compound & space group & system & method & remark & result & expt. \\
\hline
L12 TiZn$_3$ & - & - & DFT (PBEsol) & - & density of states within about 0.2 eV of the Fermi level 0.769 states/eV per atom; mean Fermi velocity 3.657 10⁵ m/s; shear modulus (Hill average) 49.35 GPa; Young's modulus (Hill average) 129.4 GPa; elastic constant C11 142.5 GPa; elastic constant C12 99.45 GPa & - \\
Pt3NiAl4 & R3 & +1% biaxial strain in the (0001) plane & DFT (PBE) & - & density of states within about 0.2 eV of the Fermi level 0.197 states/eV per atom & - \\
cubic perovskite SrNbO$_3$ & Pm$\bar{3}$m & under biaxial strain of -2.25% in the (110) plane & DFT (PBEsol) & - & density of states within about 0.2 eV of the Fermi level 0.226 states/eV per atom; energy relative to the unstrained cell 13.56 meV/atom; mean in-plane stress, positive in tension -7.585 GPa & - \\
TiAl2 & Cmmm & +1.5% biaxial strain in the (001) plane & DFT (PBEsol) & - & density of states within about 0.2 eV of the Fermi level 0.462 states/eV per atom; energy relative to the unstrained cell 4.595 meV/atom; mean in-plane stress, positive in tension 3.180 GPa & - \\
GeSi$_4$C$_5$ & Cm & under biaxial strain of +1.5% in the (100) plane & DFT (PBEsol) & - & density of states within about 0.2 eV of the Fermi level 0.114 states/eV per atom; energy relative to the unstrained cell 3.408 meV/atom; mean in-plane stress, positive in tension 2.947 GPa & - \\
PtNiGeSi & P2$_1$ & - & DFT-LDA & - & density of states within about 0.2 eV of the Fermi level 0.402 states/eV per atom & - \\
Ti$_5$Nb & Pmmm & - & DFT (PBE) & - & density of states within about 0.2 eV of the Fermi level 1.743 states/eV per atom & - \\
Ba2HfTe4 & I4/mmm & +0.8% biaxial strain in the (001) plane & DFT (PBE) & doubtful & density of states within about 0.2 eV of the Fermi level 0.088 states/eV per atom & - \\
HfPdTe$_4$ & P$\bar{3}$m1 & - & r²SCAN+rVV10 & - & density of states within about 0.2 eV of the Fermi level 0.266 states/eV per atom & - \\
Pb$_3$Si & R3m & - & r2SCAN meta-GGA & - & density of states within about 0.2 eV of the Fermi level 0.224 states/eV per atom & - \\
Zr$_2$InN MAX phase & - & - & DFT-LDA & - & density of states within about 0.2 eV of the Fermi level 0.378 states/eV per atom & - \\
CdPb$_3$Te$_4$ & Pm$\bar{3}$m & - & r2SCAN meta-GGA & doubtful: the k-mesh, or the interpolation on it, may be too coarse & density of states within about 0.2 eV of the Fermi level 0.056 states/eV per atom & - \\
Ru$_3$Si$_2$ & P$\bar{6}$m2 & - & r2SCAN meta-GGA & - & density of states within about 0.2 eV of the Fermi level 0.933 states/eV per atom & - \\
WReS$_3$Se & P3m1 & - & DFT-LDA & - & density of states within about 0.2 eV of the Fermi level 0.406 states/eV per atom & - \\
MgGeO$_2$I$_2$ & Pmm2 & - & r²SCAN+rVV10 & - & density of states within about 0.2 eV of the Fermi level 0.344 states/eV per atom & - \\
B2 CoAl & Pm-3m & - & r2SCAN meta-GGA & - & density of states within about 0.2 eV of the Fermi level 0.361 states/eV per atom; mean Fermi velocity 3.237 10⁵ m/s & - \\
WMoN2 & Pmm2 & -3% biaxial strain in the (100) plane & optB86b-vdW & doubtful: the k-mesh, or the interpolation on it, may be too coarse & density of states within about 0.2 eV of the Fermi level 0.517 states/eV per atom & - \\
Zr$_2$V$_3$W$_4$Mo & Cmm2 & under uniaxial strain of +3% in the [010] direction & LAK & - & density of states within about 0.2 eV of the Fermi level 0.870 states/eV per atom & - \\
AgAl$_7$ & R$\bar{3}$m & cell parameters taken from CuAl$_7$ & DFT (PBE) & - & density of states within about 0.2 eV of the Fermi level 0.369 states/eV per atom & - \\
KSc$_3$VP$_4$ & P$\bar{4}$3m & under biaxial strain of +1.2% in the (001) plane & DFT (PBEsol) & - & density of states within about 0.2 eV of the Fermi level 1.092 states/eV per atom; energy relative to the unstrained cell 1.228 meV/atom; mean in-plane stress, positive in tension 0.669 GPa & - \\
ZrTi5 & P-6m2 & at 5 GPa & WC & - & density of states within about 0.2 eV of the Fermi level 0.972 states/eV per atom & - \\
Ag$_6$InSn & P4/mmm & under uniaxial strain of +1% in the [001] direction & DFT-LDA & - & density of states within about 0.2 eV of the Fermi level 0.304 states/eV per atom & - \\
NiAs-type MoN & P63/mmc & +2.25% biaxial strain in the (0001) plane & WC & - & density of states within about 0.2 eV of the Fermi level 0.467 states/eV per atom; mean Fermi velocity 6.751 10⁵ m/s & - \\
InSb & Pmmn & under uniaxial strain of -2.25% in the [100] direction & DFT (PBEsol) & - & density of states within about 0.2 eV of the Fermi level 0.416 states/eV per atom & - \\
A15 V3Ir & Pm-3n & - & RPBE & - & density of states within about 0.2 eV of the Fermi level 0.686 states/eV per atom & - \\
hcp In & P63/mmc & - & DFT (PBE) & - & density of states within about 0.2 eV of the Fermi level 0.463 states/eV per atom; mean Fermi velocity 13.41 10⁵ m/s; shear modulus (Hill average) 3.54 GPa; Young's modulus (Hill average) 10.27 GPa; elastic constant C11 42.00 GPa; elastic constant C12 34.26 GPa & In (A6, I4/mmm): shear modulus = 3.68 GPa; In (tetragonal (tI2), I4/mmm): Young's modulus = 10.6 GPa (298 K) \\
MgCdO$_2$ & P4/mmm & - & LDA+U & doubtful & density of states within about 0.2 eV of the Fermi level 0.043 states/eV per atom & - \\
HgPbO$_3$ & R32 & - & r2SCAN meta-GGA & doubtful & density of states within about 0.2 eV of the Fermi level 0.092 states/eV per atom & - \\
β-FeSe & P4/nmm & - & rVV10 & doubtful & density of states within about 0.2 eV of the Fermi level 0.775 states/eV per atom; mean Fermi velocity 2.413 10⁵ m/s; Poisson's ratio (Hill average) 0.265 & - \\
D019 Ti$_3$In & - & - & DFT (PBEsol) & doubtful & density of states within about 0.2 eV of the Fermi level 0.866 states/eV per atom & - \\
BiTaTe$_2$Se$_2$ & - & sheet & DFT (PBE) & doubtful & density of states within about 0.2 eV of the Fermi level 0.282 states/eV per atom & - \\
bcc Ta & - & +2% equibiaxial strain in (001), other strain components zero & r2SCAN meta-GGA & - & density of states within about 0.2 eV of the Fermi level 1.334 states/eV per atom; mean Fermi velocity 5.762 10⁵ m/s & - \\